Calculated properties

1. MgB$_2$C$_2$ (Pnnm), neutral vacant B site (VB), 60-atom cell, from the pure elements: DFT (PBEsol) defect formation energy 4.71 eV
2. NbW3Se5Te3 (Cm), neutral Se vacancy (site 1 of 5), 24-atom cell, from the pure elements: r2SCAN-L (remark: doubtful: it includes the strain energy of another functional's geometry) defect formation energy 3.10 eV